Calculated properties

compound, symmetry, system, method, remark, result
PtSSe, P3m1, "(0001) in-plane biaxial strain of +3%, no out-of-plane cell relaxation", r2SCAN+rVV10, -, mean nearest-neighbor separation 2.478 Å; minimum first-shell coordination distance d_min of Pt 2.443 Å; longest Pt–X distance (X = first-shell neighbor) 2.524 Å
Ni3Pt4Pd, I4/mmm, +1% biaxial strain parallel to (110), GGA-PBEsol, -, magnetization M 0.5 Bohr magnetons per atom
GaRhLi2, F-43m, +2.4% biaxial strain parallel to (001), r²SCAN, -, mean density of states in a window of roughly ±0.2 eV centred on EF 0.321 states/eV per atom; Fermi-surface average of vF 7.884 10⁵ m/s; mean in-plane stress (negative in compression) 2.427 GPa
AuHf4GeC2, P-6m2, +3% biaxial strain parallel to (0001), HSE06, -, mean density of states in a window of roughly ±0.2 eV centred on EF 0.374 states/eV per atom; energy relative to the unstrained structure 27.25 meV atom⁻¹; mean in-plane stress (negative in compression) 8.755 GPa
YLi3As2, P-3m1, -, evGW0@r2SCAN, -, computed smallest direct gap 1.994 eV
Sn3Ge5Se8, Cm, -, PET-MAD-S 1.6 (machine-learned potential), doubtful: it relaxed to a cell whose proportions differ from the given one's by over 8%; without LO-TO splitting, highest optical phonon frequency at Γ 205 cm-1
SrPb4Te5, R-3m, +0.8% biaxial strain parallel to (0001), GGA-PBEsol, -, harmonic mean of the directional hole effective masses 0.170 mₑ; energy relative to the unstrained structure 0.761 meV atom⁻¹; mean in-plane stress (negative in compression) 0.453 GPa
Ti8Si2C3N, Cm, +3% shear deformation between [001] and [010], GGA-PBEsol, -, mean density of states in a window of roughly ±0.4 eV centred on EF 0.468 states/eV per atom; energy relative to the unstrained structure 5.215 meV atom⁻¹; τ 4.553 GPa
Ba2RuHgN, P4/mmm, -, HSE06, -, computed band gap 0.0 eV
Co3Ca2P, R-3m, -, r²SCAN, -, magnetization M 0.4 Bohr magnetons per atom
IrCr, P4/mmm, constrained to the VIr lattice, r²SCAN, -, bulk elastic modulus 207 GPa
Cu2VTe3Se, Cm, -, r2SCAN+D3(BJ), -, ρ 5.788 g/cm3; mean nearest-neighbor separation 2.412 Å; a 8.111 Å; lattice parameter b 7.918 Å; cell parameter along the c axis 5.732 Å; β (conventional cell) 94.26 °
PbClI, Pnma, -, optB88-vdW, -, average volume per atom 30 Å³/atom
MoTiN, I4_1md, -1% uniaxial strain parallel to [110], PET-OMat-S (machine-learned potential), -, energy relative to the unstrained structure 0.685 meV atom⁻¹; uniaxial normal stress (compression negative) -1.734 GPa
WNbTaHfSi2, Ama2, -, PET-MAD-S 1.6 (machine-learned potential), -, GH 102.7 GPa; Hill-averaged Young's modulus 258.9 GPa; max. Γ phonon freq. (computed cell) 402.6 cm-1; total-energy difference E − E(ordered Cm) -0.729 meV atom⁻¹; isotropic Poisson ratio (VRH) 0.261; vL (polycrystal) 5.168 km/s
Ni4Pt, I4/m, +1.6% biaxial strain parallel to (001), PBEsol+SOC, -, magnetization M 0.6 Bohr magnetons per atom